- conversion of the ring species cyclo[CH2CH2CH2CHCH]* to cyclo[CH2CH2CHCHCH]* with release of H* onto Rh(100): rev-vdW-DF2 C–H distance in the transition state, breaking bond 1.43 Å, rigid-slab imaginary frequency at the first-order saddle point, given as a positive number 669 cm-1, Q_ads^TS (Bader, net) -0.02 e, ZPE correction to Ea,fwd -0.13 eV
- reaction Ru(dmpd)2* + O* → Ru(CH3C(CH)CHC(CH2)CH3)(dmpd)* + OH* on Ru(0001) precovered with 5.0 O per nm², 1.59 nm² cell, dmpd: 2,4-dimethylpentadienyl: rev-vdW-DF2 C–H distance in the transition state, breaking bond 1.35 Å, H-O bond length in the transition state (forming bond) 1.29 Å, rigid-slab imaginary frequency at the first-order saddle point, given as a positive number 1397 cm-1, Q_ads^TS (Bader, net) -0.50 e, ZPE correction to Ea,fwd -0.12 eV